DFT results

Compound, Symmetry, Theory, Result
RaMoO4, I41/a, r²SCAN, density of states effective mass for electrons 2.7 mₑ; 300 K effective density of conduction-band states N_C 1.1e+20 cm⁻³; spacing of the two lowest CBs 0.00 eV; hole effective mass 5.0 mₑ; hole DOS effective mass 12 mₑ; N_v at 300 K 1.1e+21 cm⁻³
AgAu6Ge, P4/mmm, r²SCAN, rigidity modulus 7.3 GPa; Young's modulus 21.4 GPa; Poisson's coefficient ν 0.47; volumetric mass density 16.1 g/cm3; bulk modulus B 131 GPa; universal elastic anisotropy index 1.3
Fe3Ni2Ir4, C2/m, r²SCAN, V_zz at the Ni nucleus 2.68 ×10²¹ V/m²; asymmetry parameter of the electric field gradient at Ni 0.67; absolute value of the nuclear quadrupole coupling constant of nickel 10.5 MHz; highest Ni NQR frequency 5.63 MHz
V6InGa, Pm-3, r²SCAN, formation energy per atom -0.1 eV per atom
La10Sb3Te3, P-62m, r2SCAN+rVV10, lightness in the CIE L*a*b* color space 63; a* value 14; CIE 1976 b* coordinate 0.00; metric chroma C*_ab 14
CeAgTeS, R-3m, r2SCAN+rVV10, N_v at 300 K 1.3e+20 cm⁻³; valence-band separation E_v1 − E_v2 within the VBM spin channel 0.24 eV; energy offset to the valence-band maximum of the other spin channel 0.93 eV
MgCr3Pd12, P4/mmm, r²SCAN, DOS(E_F) 1.21 per eV per atom
LaPdAs, P-6m2, r²SCAN, average QTAIM atomic volume of La 21.6 Å3; average QTAIM atomic volume of Pd 22.1 Å3; average QTAIM atomic volume of As 23.9 Å3